triclinic Ba6Co5O15 in P1, No. 1
functional: r2SCAN+U
elastic constant C45: 15.4 GPa
elastic constant C46: 16.3 GPa
elastic constant C56: 15.7 GPa

trigonal BaRuSbO6 in P312, No. 149
functional: r2SCAN meta-GGA
elastic constant C11: 203 GPa
elastic constant C12: 104 GPa
elastic constant C13: 56.1 GPa
elastic constant C33: 110 GPa
elastic constant C44: 35.2 GPa
elastic constant C15: -15.5 GPa

monoclinic La6Ru2Ag in C2/m, No. 12
functional: r2SCAN meta-GGA
elastic constant C46: -1.2 GPa

orthorhombic SrPd2In5 in Immm, No. 71
functional: r2SCAN meta-GGA
elastic constant C11: 95.8 GPa
elastic constant C12: 50.4 GPa
elastic constant C13: 34.9 GPa
elastic constant C22: 115 GPa
elastic constant C23: 59.6 GPa
elastic constant C33: 102 GPa

orthorhombic CsLuZnS3 in Cmcm, No. 63
functional: r2SCAN+rVV10
elastic constant C44: 14.3 GPa
elastic constant C55: 31.7 GPa
elastic constant C66: 19.0 GPa

monoclinic Sc2Ni2Ge in C2/c, No. 15
functional: r2SCAN meta-GGA
elastic constant C46: 9.2 GPa

monoclinic FeN2Se2 in C2/m, No. 12
functional: r2SCAN+rVV10
elastic constant C46: 2.2 GPa

monoclinic lithium metaborate (LiBO2) in P21/c, No. 14
functional: r2SCAN meta-GGA
elastic constant C11: 189 GPa
elastic constant C12: 69.7 GPa
elastic constant C13: 53.8 GPa
elastic constant C22: 278 GPa
elastic constant C23: 25.3 GPa
elastic constant C33: 43.7 GPa

Li4Be3(PO4)3I in P-43n
functional: r2SCAN meta-GGA
elastic constant C11: 124 GPa
elastic constant C12: 49.5 GPa
elastic constant C44: 53.8 GPa

tetragonal BaSr2Hf2O7 in I4/mmm, No. 139
functional: r2SCAN meta-GGA
elastic constant C11: 299 GPa
elastic constant C12: 63.5 GPa
elastic constant C13: 78.8 GPa
elastic constant C33: 268 GPa
elastic constant C44: 74.0 GPa
elastic constant C66: 77.5 GPa

orthorhombic BaLa2In2S7 in Pbam, No. 55
functional: r2SCAN meta-GGA
elastic constant C11: 89.8 GPa
elastic constant C12: 32.9 GPa
elastic constant C13: 39.3 GPa
elastic constant C22: 88.5 GPa
elastic constant C23: 38.0 GPa
elastic constant C33: 119 GPa

monoclinic Ca2Pt2Bi in C2/c, No. 15
functional: r2SCAN meta-GGA
elastic constant C44: 25.6 GPa
elastic constant C55: 30.1 GPa
elastic constant C66: 32.1 GPa
elastic constant C15: -10.8 GPa
elastic constant C25: 1.2 GPa
elastic constant C35: -10.0 GPa